crystal	symmetry	system	theory	result
KTlH₂I₄	I422, #97	-	B3LYP	calculated energy band gap 4.19 eV
Ca₃S₂Se	P3̄m1, #164	-1.2% biaxial strain in the (10-10) plane	PET-MAD-S 1.6 (machine-learned potential)	average lattice thermal conductivity at 300 K 9.412 W/mK; κ_ph(300 K) perpendicular to the c axis 9.987 W/mK; c-axis κ_lat at 300 K 8.260 W/mK; average lattice thermal conductivity of the isotopically pure crystal at 300 K 9.886 W/mK